aqueous-phase [Ce(C₂H₇O₇P₂)(H₂O)₆]2+, square antiprismatic, doublet, ligand bound by 2 phosphoryl O, protonated at alcohol O and phosphoryl O ×3; ligand, in any protonation state: 1-hydroxyethane-1,1-diphosphonate by B3LYP-D4/C-PCM with no outer waters -> shortest Ce–O bond length to the ligand's phosphoryl O atoms 2.450 Å, longest bond from Ce to a ligand phosphoryl O 2.501 Å, shortest cerium–water bond length 2.556 Å, longest Ce–OH2 bond length 2.601 Å